DFT results

When a lattice B atom given an initial recoil energy in BN (space group F-43m, no. 216) (184-atom simulation box at 0 K, individual trajectory at recoil energy 117 eV, 4 bonded N neighbours, impulse along [-1 1 0.2] at 43° to the direction towards one of them, B atom 2.5 Å forward along the recoil axis and 0.3 Å off it) is calculated with r2SCAN molecular dynamics, the E_pot(t = 257.2 fs) − E_pot(perfect crystal) is 45.34 eV.